Simulation summary

Calculations on CaRh2O6 in P-31m with MACE-MPA-0 (machine-learned potential) yield a bulk modulus of 93 GPa.